1. a-GaZnO (Ga:Zn = 1:1), Ga atom (neighbours O at 1.82, 1.82, 1.85 and 1.88 Å; nearest metal Zn at 2.88 Å; 4.63 Å from the defect) at an O vacancy holding one H (charge 0; as H on metal; the missing O was bonded to 1 Ga and 2 Zn; nearest metals Ga at 1.7 Å, Zn at 2.0 Å, Zn at 2.1 Å, Ga at 2.9 Å and Zn at 3.3 Å): HSE06 on r2SCAN geometries (remark: not checked against measurements; a learned potential made the glass; it may ionize in a larger cell; this method's Ga and In couplings were 30 to 70% too small in two measured radicals; the isotropic part lacks core polarization; this form is never the stable one in HSE06) isotropic ⁶⁹Ga hyperfine coupling 101 MHz, principal ⁶⁹Ga hyperfine value (smallest in size) 98.0 MHz, principal ⁶⁹Ga hyperfine value (middle in size) 98.0 MHz, principal ⁶⁹Ga hyperfine value (largest in size) 108 MHz
2. gas-phase dissociative electron attachment e⁻ + InMe2(iPr-amd) → InMe(iPr-amd)⁻ + CH3, iPr-amd: N,N'-diisopropylacetamidinato: PBE0-D3(BJ)//ωB97X-D3(BJ) (remark: not checked against measurements) thermochemical threshold energy at 0 K 1.54 eV
3. w-aluminium nitride, complex formed by a substitutional Zn impurity at the Al site and a substitutional Y impurity at the Al site, charge -1, atom: N with 2 Al at 1.82 Å, 1 Zn at 2.01 Å and 1 Y at 2.15 Å, 2.0 Å from the defect: r2SCAN ΔSCF (remark: such values missed their lab check) core-level N 1s binding-energy shift (relative to the perfect crystal) -1.43 eV, initial-state part of the N 1s shift (relative to the perfect crystal) -1.15 eV, final-state (screening) part of the N 1s shift (relative to the perfect crystal) -0.28 eV
4. uncoated rutile-phase SnO2(110), ordered monolayer of the sulfonic acid C12H26O3S (R-SO3H → RSO3* + H*, R = dodecyl, H* on a surface anion): optB88-vdW on rev-vdW-DF2 geometries (remark: not checked against measurements; sensitive to the slab's thickness; a small difference, which magnifies errors; at one density or more, not every molecule is bonded to the surface) reaction energy per added molecule (on going from 3.11 to 4.66 per nm², negative if favourable) -2.4 eV
5. otherwise adsorbate-free InN(10-10) surface, reaction Ga(CH3)3(g) + NH2* → NH(Ga(CH3)2)* + CH4(g) (exchange with a surface group; the two bonds swap partners) at a surface In atom, neighbouring N site occupied by H, cell area 1.61 nm²: RPBE//r2SCAN+rVV10 (remark: not checked against measurements; the surface rearranged as it relaxed) adsorption energy before reaction (negative if bound) -0.46 eV, reaction energy (from the separated reactants to the separated products) -0.18 eV, reaction energy (from the separated reactants to the adsorbed products, before desorption) -0.14 eV, desorption energy of the gaseous product -0.04 eV
6. protonolysis reaction Al(CH3)3(g) + CH3SH(g) → Al(CH3S)(CH3)2(g) + CH4(g): ωB97X-D3(BJ) reaction entropy at 298 K and 1 bar -22.4 J/(mol K), zero-point contribution to the reaction enthalpy 8.2 kJ/mol
7. SiMe3(NMe2) adsorbed on α-quartz SiO2(10-10) with 7.6 vicinal silanols per nm², coverage 0.76 per nm², reacted: SiC5H16N (with H from the surface, unbound): rev-vdW-DF2//r2SCAN+rVV10 (remark: the same calculation in r2SCAN+rVV10 missed its lab check; other products may be lower) reactive adsorption energy from the gas (negative if exothermic) -0.97 eV
8. zinc-blende cadmium(II) telluride, substitutional Tc impurity at the Cd site, total spin moment of 4 μB in the +1 charge state and 5 μB in the 0 charge state: HISS (remark: the spin is unsure; from an extrapolated curve; such barriers missed their lab check, and real ones can be far lower) Marcus capture barrier (electron capture at charge +1) 2.34 eV, classical capture barrier from the configuration-coordinate curves (hole capture at charge 0) 0.04 eV, Marcus capture barrier (hole capture at charge 0) 0.05 eV
9. adsorbed Ag monomer on two Ag monolayers grown pseudomorphically on Ru(0001): RPBE (remark: not checked against measurements; a lower route may have been missed; a lower site may have been missed; the adatom is metastable, as it's lower once it enters or rearranges the surface; it may sink or react before it hops; the added element's arrangement is assumed) hopping diffusion barrier in the easiest direction 0.247 eV, barrier for exchange with a surface atom 0.632 eV
10. product complex of the gas-phase protolysis RuCp2 + CH3CH2OH → Ru(CH3CH2O)Cp + CpH, singlet state: PBE0-D3(BJ)//ωB97X-D3(BJ) (remark: not checked against measurements) enthalpy at 298 K relative to the separated reactants 140.2 kJ/mol
11. amorphous In-Ga-Zn-O (In:Ga:Zn = 2:1:3), O atom (bonded to 1 In, 1 Ga and 2 Zn; 3.39 Å from the defect) at an O vacancy holding two H (charge +2; as one H on metal and a hydroxyl; the missing O was bonded to 1 Ga and 3 Zn; nearest metals Zn at 1.9 Å, Zn at 2.0 Å, Zn at 2.3 Å, Ga at 3.1 Å and Zn at 3.4 Å): DFT (r2SCAN) (remark: not checked against measurements; a learned potential made the glass; without the cell's charged background, about 0.2 eV higher per unit of positive charge; with the core hole its sign may differ) initial-state O 1s binding-energy shift (relative to its element's mean in the defect-free film) 0.85 eV, initial-state O 1s binding-energy shift (relative to the same atom without the defect) 0.12 eV
12. monolayer of MoS2, then modified (S replaced by 2 O: 2.9 per nm²), recoil ejection of SO from the surface, T = 0 K, supercell area 1.40 nm², one trajectory following a 2.449 eV outward normal recoil of the whole SO species, with its S atom 0.87 Å deeper than the topmost atom and 2 S–O bonds to the surface: r2SCAN molecular dynamics (remark: may be off, as the trajectory didn't conserve energy well) angle of its flight from the normal (as the SO2 comes clear) 34 degrees, kinetic energy of its lateral motion (as the SO2 comes clear) 0.08 eV, kinetic energy of its rotation and vibration (as the SO2 comes clear) 0.10 eV, kinetic energy of the slab (as the SO2 comes clear) 0.50 eV, largest displacement in the slab (as the SO2 comes clear) 1.21 Å